compound	space group	functional	result
LiPd6Pt	Fm-3m	r2SCAN	g(EF) 1.33 per eV per atom
V6FeAl	Amm2	r2SCAN	volume 13 Å³/atom